With r2SCAN, we obtain for Nb2BP [P63/mmc] (remark: metallic, and in good metals electrons carry most of the heat) a carrier thermal conductivity at room temperature according to the Wiedemann–Franz law of 32 W/m·K, a Pugh's ratio B/G of 1.48, a speed of longitudinal sound waves of 7.79 km s⁻¹, a transverse sound velocity of 4.65 km s⁻¹, an average sound velocity of 5.14 km s⁻¹, a Debye temperature of 633 K and a minimum phonon thermal conductivity of 1.6 W/m·K.